Crystal; Symmetry; System; Functional; Remark; Result
OH-terminated Si(111) (one OH per surface Si atom); -; those unreacted O-H bonds that were held in place (1 per cell) around the step O-H* + HfCl4 → O-HfCl3* + HCl, 1.2 nm² cell; finite-field PBEsol; "not checked against measurements; an idealized termination; each bond is taken as a local mode"; total integrated IR intensity of their stretching bands before the step (out-of-plane polarization) 13 km/mol
indium phosphide (InP); -; Mg_In-V_P complex, charge +2, atom: Mg with 3 P at 2.44 Å, part of the defect; r2SCAN ΔSCF; "such values missed their lab check, which had only other elements; one k-point can split like atoms by about 0.3 eV; the frozen core may make Mg's shifts 10 to 20% too large"; "ΔE_B(Mg 2p) relative to Mg_In (q = -1) 1.33 eV; Mg 2p BE shift due to initial-state effects, relative to the Mg-on-In defect at q = -1 1.30 eV; Mg 2p XPS shift due to final-state effects (referenced to magnesium substituting for indium in the -1 charge state) 0.03 eV"
amorphous In-Zn oxide (In:Zn = 5:1); -; O atom (bonded to 2 In and 2 Zn at 1.97 to 2.34 Å), defect-free, quenched sample 4; r2SCAN with semicore states; "such values missed their lab check; a learned potential made the glass"; ¹⁷O NMR quadrupolar coupling parameter C_Q 2.33 MHz
wurtzite AlN; P63mc; Ca on Al's site next to interstitial H, net spin 1 μB at charge +1 and 0 μB at charge 0; r2SCAN meta-GGA; this method missed its lab check; "charge-state transition level (1+/0) referenced to the VBM 0.05 eV; charge-state transition level (1+/0) under the CBM 4.86 eV"
(-111) facet of monoclinic HfO2, bare before replacement of O by 2 F at 0.8 nm⁻²; -; recoil ejection of HfF from the surface, kick along the outward normal to the group HfF as a whole with ligands that it shared with its neighbours, which has 6 Hf-O and 2 F-Hf bonds to the surface and whose Hf lies 1.59 Å below the highest atom, 1.31 nm² cell at 0 K, one trajectory after a recoil of 22.75 eV, the departing fragment being the kicked atoms with any ligands that hung on them, less any that have broken away; r2SCAN molecular dynamics; may be off, as the trajectory didn't conserve energy well; "elevation gain of the departing fragment at 12.67 fs 0.59 Å; elevation gain of the departing fragment at 22.8 fs 1.03 Å; elevation gain of the departing fragment at 35.78 fs 1.55 Å; elevation gain of the departing fragment at 49.22 fs 2.04 Å; elevation gain of the departing fragment at 64.9 fs 2.55 Å; elevation gain of the departing fragment at 82.01 fs 3.04 Å"
In-Zn-O in the amorphous phase (In:Zn at. ratio 1:5); -; "Zn atom (bonded to 4 O; 3.56 Å from the defect) at interstitial H (charge +1; as a hydroxyl; nearest metals Zn at 2.4 Å, Zn at 2.5 Å, Zn at 2.5 Å, Zn at 2.6 Å and In at 2.7 Å)"; r2SCAN meta-GGA; "not checked against measurements; a learned potential made the glass; without the cell's charged background, about 0.2 eV higher per unit of positive charge; with the core hole its sign may differ"; "initial-state Zn 1s binding energy relative to the average for zinc in the defect-free film -0.38 eV; Zn 1s binding energy shift in the initial-state approximation, relative to the same atom without the defect -0.14 eV"
pristine Pd(111); -; "Cl atom (in Cl3Si; bonded to Si; one of 2 alike) of reacted SiHCl3 (split into Cl3Si (on Pd) and H (on Pd)), coverage 0.95 per nm²"; r2SCAN ΔSCF on r2SCAN+rVV10 geometries; "not checked against measurements; other products may be lower"; "ΔBE(Cl 2p3/2) vs. Cl bonded to Si in SiHCl3(g) (adsorbate-free surface work function Φ added) -3.06 eV; Cl 2p3/2 BE shift, initial-state part (adsorbate-free surface WF added, reference: Cl bonded to Si in gas-phase SiHCl3) -0.33 eV; Cl 2p3/2 BE shift due to final-state effects, referenced to Cl bound to Si in SiHCl3 vapor (WF of the adsorbate-free surface added to the BE) -2.73 eV"
In-Ga-O in the amorphous phase (In:Ga at. ratio 1:5); -; "In atom (bonded to 5 O; 3.59 Å from the defect) at an O vacancy (charge +2; the missing O was bonded to 2 In and 2 Ga; nearest metals Ga at 1.7 Å, Ga at 2.2 Å, In at 2.5 Å, In at 2.9 Å and Ga at 3.1 Å)"; r2SCAN meta-GGA; "such values missed their lab check, which had only other elements; a learned potential made the glass; includes a lasting rearrangement of the glass"; "QCC C_Q for In-115 214 MHz; η_Q 0.37"
gallium nitride (GaN); -; Ca_Ga-P_N complex, net spin 1 μB at charge +2 and 0 μB at charge +1, in a metastable form at charge +2; HSE06 + one-dimensional multiphonon theory; "it has rearranged away from the named sites; one charge is never the lowest (negative U); such values missed their lab check badly, and real capture can be far faster"; "hole capture cross-section σ_p at 300 K via direct multiphonon emission, defect charge q = +1 before capture 1.7e-19 cm²; hole capture cross-section σ_p at 150 K via direct multiphonon emission, defect charge q = +1 before capture 1.9e-21 cm²; hole capture cross-section σ_p at 450 K via direct multiphonon emission, defect charge q = +1 before capture 1.2e-18 cm²; hole capture coefficient C_p at 300 K by direct multiphonon capture, initial charge state +1 1.7e-12 cm³/s; E_a of the hole-capture cross-section σ_p(T) around 300 K (initial charge state q = +1) 0.14 eV"
ordered Hf0.5Zr0.5O2; Pc, No. 7; Al_Zr-W_Hf complex, polar orthorhombic phase, Hf and Zr in alternate (001) planes, charge -2, spin 3/2, about C1 symmetry, nucleus: Al with 6 O at 1.87 to 2.08 Å, part of the defect, 3.62 Å from the atom with the most spin; HSE06 hybrid DFT; the isotropic part lacks core polarization; "smallest-magnitude principal value of the ²⁷Al hyperfine tensor 11.3 MHz; ²⁷Al principal hyperfine constant A_ii (middle in magnitude) 11.3 MHz; largest-magnitude principal component of A(²⁷Al) 13.7 MHz"
reaction Co(acac)2(g) + Si2H6(g) → CoSi2(s) + 6/5 CH2CCCCH2(g) + 4 CO(g) + 38/5 H2(g); -; acac: acetylacetonate; r2SCAN+rVV10//rev-vdW-DF2; this method missed its lab check, putting depositions too far uphill; "E_elec(products) − E_elec(reactants) 10.32 eV; reaction free energy ΔG(T = 200 °C, p_i = 1 bar for each gas) 1.77 eV; reaction free energy ΔG(T = 300 °C, p_i = 1 bar for each gas) 0.30 eV; reaction free energy ΔG(T = 400 °C, p_i = 1 bar for each gas) -1.18 eV"
t-Hf0.5Zr0.5O2:Ba (P42/nmc) with 3.12% Ba on the cation sublattice and 1.56% charge-compensating V_O on the O sublattice; -; clamped to the polar phase's (001) plane at +2% biaxial strain, in its own lowest orientation, one quasi-random Zr16Hf15BaO63 cell; HSE06 on r2SCAN+rVV10 geometries; "not checked against measurements; the tetragonal cell is distorted, and is tetragonal only on average"; "offset of the highest occupied level from that of the polar Pca2_1 film, aligned at the anions -0.15 eV; conduction band minimum relative to that of the polar Pca21 film (aligned at the anions) 0.41 eV"
Ir(111), with a quarter layer of O in fcc hollows (2×2); -; C atom (bonded to H and C, and to O of the surface) of intact adsorbed C2H2, coverage 0.98 per nm²; r2SCAN on r2SCAN+rVV10 geometries; a bond of the surface opens; "ground-state Bader charge of C 0.78 e; net Bader charge of the core-ionized carbon atom, core-hole charge included -0.39 e; number of electrons gained by the adsorbate on core-hole formation from Bader analysis, which overestimates the charge transfer 1.37"
germanium telluride (GeTe); R3m, No. 160; polar rhombohedral structure, in biaxial tension in (11-20), equal strains in the plane, free along its normal; r2SCAN meta-GGA; -; effective elastic constant of the slowest sound wave at a biaxial strain of 6% 1.2 GPa
monoclinic As2Se3; P21/c; Co on As's site, on the 4e site with 3 Se neighbours at a mean 2.42 Å, with the pure elements as reservoirs; r2SCAN+rVV10 with HSE06 band edges; not checked against measurements; "formation energy (E_F = E_g/2) 0.63 eV; ground-state defect charge for E_F − E_V = E_g/2 -1 e"
diffusion of the pair of substitutional Cu and a vacancy on Ta sites in bulk WC-type TaN; -; -; DFT (PBEsol); "not checked against measurements; not relaxed in its magnetic state"; barrier to migration 3.12 eV
glassy Ga2O3; -; Ga atom (bonded to 5 O at 1.87 to 2.25 Å), defect-free, quenched sample 5; LAK on r2SCAN geometries; "such values missed their lab check; a learned potential made the glass"; ⁷¹Ga quadrupolar coupling constant C_Q -15.4 MHz
rutile tin dioxide; -; Ni_i, charge +2, 2 unpaired electrons, no free-carrier scattering, 1e20 defects/cm³; r2SCAN + T-matrix and Boltzmann transport; "this method missed its lab check on dopants that give free carriers; the defect's scattering is probably a little low; leaves out scattering by the defect's spin or reorientation"; "lattice thermal conductivity perpendicular to the c axis at 300 K 28.0 W m-1 K-1; lattice thermal conductivity along the c axis at 300 K 42.6 W m-1 K-1"
amorphous SiO2 with a surface concentration of 1.4 free –OH sites/nm²; -; "etch step (*O)SiF3 + HF(g) → *OH + SiF4(g) (HF breaking the last Si-O back bond, with a neighbouring group of the surface as the proton's relay; once the site has reacted with 2 HF), at the Si that starts bonded to F at 1.56, F at 1.57, F at 1.58 and O at 1.59 Å, whose 1.59 Å bond breaks, 1.45 nm² cell"; HSE06-D3(BJ)//r2SCAN+rVV10; "one patch of a glass that a learned potential made; one site of one small amorphous model; the surface is metastable, as it has a lower form"; "calculated initial thin-slab band gap including surface states 6.79 eV; E_HOMO (slab, before reaction, vs. vacuum) -8.91 eV; vacuum-aligned LUMO level of the starting slab -2.13 eV; calculated E_g (thin slab with surface states, after the step, any gaseous product desorbed) 6.78 eV; position of the slab's highest occupied electronic level after the step and loss of any gaseous product (vacuum level set to zero) -8.42 eV; position of the slab's lowest empty electronic level after the step and loss of any gaseous product (vacuum level set to zero) -1.63 eV"
aluminum antimonide (AlSb); F-43m, No. 216; lattice Al atom given an initial recoil energy, bonded to 4 Sb, 144-atom cell at 0 K, kicked along [-1 0.15 0.55], 46° from pointing at a bonded neighbour, on a line that passes 1.2 Å from the Sb atom 5.0 Å ahead, one trajectory after a recoil of 20.6 eV; PBEsol on r2SCAN geometries; not checked against measurements; maximum potential energy along the trajectory relative to the perfect crystal 15.15 eV
a-In–Ga–Zn–O with cation ratio In:Ga:Zn = 2:3:1; -; "O atom (bonded to 1 In, 1 Ga and 1 Zn; 3.11 Å from the defect) at an O vacancy holding one H (charge +1; as H on metal; the missing O was bonded to 2 In, 1 Ga and 1 Zn; nearest metals Ga at 2.1 Å, In at 2.2 Å, Zn at 2.3 Å, In at 2.9 Å and Ga at 3.5 Å)"; r2SCAN meta-GGA; "such values missed their lab check; a learned potential made the glass"; "¹⁷O NMR quadrupolar coupling parameter C_Q 4.69 MHz; η_Q 0.33"
hexagonal lanthanum oxide; -; F_O-Zr_La complex, charge +1, spin 1/2, on the O site with 6 La at a mean 2.73 Å, about C1 symmetry, nucleus: La with 7 O at 2.37 to 2.97 Å, 3.57 Å from the atom with the most spin; HSE06 hybrid DFT; "hardly checked against measurements for such a metal; the isotropic part lacks core polarization"; "smallest-magnitude principal value of the ¹³⁹La hyperfine tensor 2.18 MHz; middle eigenvalue of the ¹³⁹La hyperfine interaction tensor (ordered by absolute value) -11.5 MHz; ¹³⁹La A-tensor principal component (largest in magnitude) -13.5 MHz"
hydroxylated α-Al2O3(0001), with 15.3 bridging OH per nm²; -; "C atom (in C4H10AlO4; bonded to 2 O and 2 C) of the adsorbed product of the step O-AlMe(OiPr)* + O3 → O-AlMe(OCMe2-OOOH)* (earlier: AlMe2(OiPr) monomer binds at O-H and loses Me as CH4), coverage 0.73 per nm²"; r2SCAN ΔSCF on r2SCAN+rVV10 geometries; "not checked against measurements; the product may have lower forms"; "shift in carbon 1s binding energy from that of carbon bonded to H, O and 2 C in an isolated AlMe2(OiPr) molecule 0.01 eV; initial-state part of the C 1s shift (relative to C bonded to H, O and 2 C in gaseous AlMe2(OiPr)) 0.95 eV; final-state part of the C 1s core-level shift relative to C bonded to H, O and 2 C in gas-phase AlMe2(OiPr) -0.94 eV"
O3 adsorbed on the clean IrO2(110) surface; -; coverage 0.83 per nm², intact; r2SCAN+rVV10; the thin slab distorts; "d_min(O_ads-Ir_surf) 1.93 Å; largest change in O-O bond length on adsorption 0.160 Å"